Within LDA, the (110) face of chalcopyrite copper indium selenide (12.2 Å thick layer) is found to have a computed Eg^dir of 0.399 eV. When bulk CuInSe2 (chalcopyrite, I-42d) is measured, the band gap is 1.05 eV.
Within PBE, the (010) face of ordered Ga0.5Al0.5As [Cm] (6.0 Å thick layer) is found to have a computed Eg^dir of 0.414 eV.
Within SCAN, nickel monosulfide [P4_2/mmc] (remark: doubtful: the gap is so narrow that the bands may be crossed or inverted) is found to have a computed Eg^dir of 0.126 eV.
AlB5N6 [Cm] was studied in HSE06@PBE, where its computed Eg^dir equals 4.296 eV.
The (100) face of ordered Ge0.75Si0.25 [C2/m] (13.0 Å slab, dangling bonds saturated with H) was studied in HSE06@PBE, where its computed Eg^dir equals 1.364 eV.
The (11-20) face of Cd2Zn2S3Te [P3m1] (6.1 Å thick layer) was studied in PBEsol, where its computed Eg^dir equals 1.853 eV.
PbCdSeTe [R3m] was studied in MS2, where its computed Eg^dir equals 0.969 eV.
Within LDA, the (110) face of Ca3BN3 [P4/mmm] (7.6 Å thick layer) is found to have a computed Eg^dir of 0.833 eV.
Within PBE, NaCl-type strontia is found to have a computed Eg^dir of 3.394 eV. Measurements on it find a smallest direct gap of 5.79 eV (NaCl structure, 2 K, at X).
Within PBEsol+D3(BJ), InGaPAs [R3m] is found to have a computed Eg^dir of 0.186 eV.
The (010) face of ordered Hf0.5Zr0.5O2 [P2_1/m] (3.6 Å thick layer) was studied in HSE06@PBE, where its computed Eg^dir equals 5.483 eV.
W2MoS5Se [Cm] was studied in HSE06@PBE, where its computed Eg^dir equals 1.593 eV.